Calculated properties

## Pt1 Te2 (P-3m1, trigonal)
rev-vdW-DF2 results
lowest optical-branch frequency at the BZ center (negative for an imaginary mode): 100.2 cm⁻¹

## ordered Ge0.375Si0.625 (Cm, monoclinic), ε = +1.5% along [100], all other strain components zero
Tersoff (force field) results
lowest optical-branch frequency at the BZ center (negative for an imaginary mode): 136.0 cm⁻¹

## TaNb2P3 (P-6m2)
PET-OMAD-S (machine-learned potential) results
lowest optical-branch frequency at the BZ center (negative for an imaginary mode): 133.4 cm⁻¹

## Ge2 Pd3 Pt1 Si2 (Pm, monoclinic)
PET-MAD-S 1.6 (machine-learned potential) results
lowest optical-branch frequency at the BZ center (negative for an imaginary mode): 67.07 cm⁻¹

## ordered AlTe0.5Se0.5, sheet
PBEsol results
lowest optical-branch frequency at the BZ center (negative for an imaginary mode): 51.02 cm⁻¹

## Zr4Se3S (Pm-3m)
PET-OMat-S (machine-learned potential) results
lowest optical-branch frequency at the BZ center (negative for an imaginary mode): -168.5 cm⁻¹

## In4As3P (P-43m)
GFN1-xTB (tight binding) results
lowest optical-branch frequency at the BZ center (negative for an imaginary mode): 17.88 cm⁻¹

## ordered In0.5Al0.5P (P-4m2, tetragonal), +1% axial strain in the [110] direction
PBE results
lowest optical-branch frequency at the BZ center (negative for an imaginary mode): 101.7 cm⁻¹